{"compound": "lanthanum monogermanide", "space_group": "Cmcm, #63", "system": "(100)-oriented surface, 9.1 Å thick", "method": "HSE06 hybrid DFT", "work function φ [eV]": 3.13}
{"compound": "Y₃Pt₂PdIn₂Sn", "space_group": "Amm2, #38", "system": "(010)-oriented surface, 6.6 Å thick", "method": "DFT (PBEsol)", "work function φ [eV]": 3.48}
{"compound": "Sc₂Ni₂In", "system": "(100) thin film, ~7 Å thick, indexed on the ordered crystal's axes, outermost Ni replaced by Cu", "method": "vdW-DF2", "work function φ [eV]": 3.30}
{"compound": "ordered HfS₀.₅Se₁.₅", "system": "arsenic-on-sulfur substitution (As(S)) in a sheet, 25% As substitution", "method": "r2SCAN meta-GGA", "remark": "doubtful", "work function φ [eV]": 6.08}
{"compound": "BaAl₂Sn₂", "space_group": "I4/mmm, #139", "system": "(100)-oriented surface, 7.0 Å thick", "method": "TASK", "work function φ [eV]": 3.38}
{"compound": "CaCu₄Zn₄", "space_group": "I4/m, #87", "system": "(101)-oriented surface, 7.6 Å thick", "method": "vdW-DF-cx", "work function φ [eV]": 3.68}
{"compound": "NiBi₄", "space_group": "P4/nbm, #125", "system": "(100)-oriented surface, 13.0 Å thick", "method": "HISS+SOC", "work function φ [eV]": 3.90}
{"compound": "MgAgCu₂", "space_group": "I4̄m2, #119", "system": "(100)-oriented surface, 3.8 Å thick", "method": "HSE06 hybrid DFT", "remark": "doubtful", "work function φ [eV]": 3.72}
{"compound": "WMnFeAl", "space_group": "F-43m", "system": "(110) surface, 8.2 Å film", "method": "r2SCAN meta-GGA", "remark": "doubtful", "work function φ [eV]": 4.66}
{"compound": "LaY₅Sb₆", "space_group": "C2/m, #12", "system": "(010)-oriented surface, 19.6 Å thick", "method": "HSE06 hybrid DFT", "work function φ [eV]": 4.08}
{"compound": "YRh₂As₂", "space_group": "P4/nmm, #129", "system": "(100)-oriented surface, 8.3 Å thick", "method": "DFT (PBEsol)", "work function φ [eV]": 4.19}
{"compound": "RuPtNi₂", "space_group": "I4̄m2, #119", "system": "(100)-oriented surface, 3.6 Å thick", "method": "DFT (PBEsol)", "work function φ [eV]": 5.34}
{"compound": "SrAg₂GaGe", "space_group": "I4mm, #107", "system": "(100)-oriented surface, 6.7 Å thick", "method": "PBEsol+D3(BJ)", "work function φ [eV]": 3.83}
{"compound": "In₈Sn₃", "space_group": "C2/m, #12", "system": "(100)-oriented surface, 5.1 Å thick", "method": "HSE12", "work function φ [eV]": 4.14}
{"compound": "Ca3Ga4Al2", "space_group": "C2/m", "system": "(010) surface, 4.4 Å film", "method": "HSEsol", "work function φ [eV]": 2.67}
{"compound": "MnRhP", "space_group": "Pnma, #62", "system": "(001)-oriented surface, 7.0 Å thick", "method": "r2SCAN meta-GGA", "work function φ [eV]": 4.34}
{"compound": "ordered Ca₃Ga₀.₅Al₀.₅", "space_group": "I4/mmm, #139", "system": "(100)-oriented surface, 13.1 Å thick", "method": "r2SCAN meta-GGA", "work function φ [eV]": 2.98}
{"compound": "La₃NiCu₃", "space_group": "C2/m, #12", "system": "(001)-oriented surface, 14.5 Å thick", "method": "HSE06 hybrid DFT", "work function φ [eV]": 2.93}
{"compound": "MoRh2", "space_group": "Pnma", "system": "(001) surface, 8.2 Å film", "method": "r²SCAN+SOC", "work function φ [eV]": 4.22}
{"compound": "Ta4Nb4Mo", "space_group": "I4/mmm", "system": "(110) surface, 13.8 Å film", "method": "HSE12", "work function φ [eV]": 4.88}
{"compound": "La₆ZnBi₂", "space_group": "P6̄2m, #189", "system": "(101̄0)-oriented surface, 7.5 Å thick", "method": "HSE06 hybrid DFT", "work function φ [eV]": 2.56}
{"compound": "Sc₅Co", "space_group": "C2/m, #12", "system": "(100)-oriented surface, 20.3 Å thick", "method": "DFT (PBEsol)", "work function φ [eV]": 3.20}
{"compound": "Y₅RhAu₄", "space_group": "P4/mmm, #123", "system": "(110)-oriented surface, 7.5 Å thick", "method": "DFT (PBEsol)", "work function φ [eV]": 3.38}
{"compound": "TiNi₂Al", "space_group": "Fm3̄m, #225", "system": "(110)-oriented surface, 4.1 Å thick", "method": "r2SCAN meta-GGA", "work function φ [eV]": 4.33}